Calculations on tetragonal Sm2MoMn3Ge4 in P-4m2, #115 with r2SCAN yield a volume of 18.7 Å³/atom.
Calculations on ilmenite-type MnVO3 in P-1, #2 with r²SCAN+U yield a magnetisation of 0.00 T and a lead of parallel spins over the best other order of -7 meV per magnetic atom.
With r²SCAN+rVV10, we obtain for orthorhombic PtI2Br2 in Cmmm, #65 a theoretical band gap of 0.38 eV.
Calculations on rhombohedral Co3Cu5 in R-3m, #166 with PBEsol yield a density of 9.37 g/cm³, an energy above competing phases of 112 meV/atom and a states at Fermi level of 0.80 per eV per atom.
Calculations on monoclinic LaRuF7 in P21/c, #14 with r²SCAN+rVV10 yield an energy of formation of -3.07 eV/atom.
Calculations on RuWO4 in P-421m with r2SCAN yield a volume of 11.0 Å³/atom.
With r2SCAN, we obtain for the (110) surface of TaOsC in P4/nmm a surface energy of 1.89 J/m2.
With r2SCAN, we obtain for monoclinic Al2MoO5 in C2/m, #12 a net moment of 0.00 μB/atom.
With r²SCAN+rVV10, we obtain for monoclinic Fe5S8 in P2, #3 a largest atomic moment of 3.38 μB, a magnetisation of 0.21 T and a size of the spin polarisation at Fermi level of 17 %.
With PBEsol, we obtain for the (111) facet of B20 MnSi a surface energy of 2.71 J/m2.
With r2SCAN, we obtain for trigonal Y3SbAs2 in P-3m1, #164 an energy of formation of -1.66 eV/atom.
With r²SCAN+rVV10, we obtain for the (10-10) surface of wurtzite HgSe in P63mc a surface energy of 0.27 J/m2.
Calculations on the (001) surface of IrMoO6 in P21/c with r2SCAN yield a surface energy of 0.41 J/m2.
Calculations on rhombohedral NaOsO3 in R-3, #148 with HSE06 yield an energy of formation of -1.26 eV/atom.
Calculations on hexagonal Ti5BAs3 in P63/mcm, #193 with r2SCAN yield a density of 6.15 g/cm³, an energy above competing phases of 38 meV/atom, a cohesive energy of 5.25 eV/atom and a states at Fermi level of 0.38 per eV per atom.
With r2SCAN, we obtain for WGa in I4/mmm a density of 11.34 g/cm³, an energy above competing phases of 126 meV/atom, a cohesive energy of 5.33 eV/atom and a states at Fermi level of 0.36 per eV per atom.